We ran GGA-PBE on Al2SbAs in R3m (ε_biax = -2.4% in the (0001) plane, all other strains zero) and found that its E_strain is 14.19 meV per atom and its mean in-plane stress σ_∥ (positive = tensile) is -3.684 GPa.
We ran MEAM (force field) on Y3Pd4 in R-3 (uniaxial [0001] strain of +4.5%) and found that its E_strain is 19.08 meV per atom and its uniaxial normal stress (compression negative) is 6.394 GPa.
When wurtzite CdS in P63mc (ε_biax = +1.6% in the (0001) plane, all other strains zero) is calculated with GGA-PBE, the E_strain is 4.126 meV per atom and the mean in-plane stress σ_∥ (positive = tensile) is 1.842 GPa.
We ran PET-OMat-S (machine-learned potential) on InGaAlSb3 in P3m1 (uniaxial [1-100] strain of +0.75%) and found that its E_strain is 0.344 meV per atom and its uniaxial normal stress (compression negative) is 0.453 GPa.